formula & space group & case & theory & remark & highest-frequency Γ mode without LO–TO splitting [1/cm] \\
\hline
ScGe2SbSe5 & P3m1 & - & DFT (LDA) & without LO-TO splitting & 271 \\
magnesium metastannate & R3m & +2% biaxial (0001) strain at constant perpendicular cell length & rev-vdW-DF2 & without LO-TO splitting & 627 \\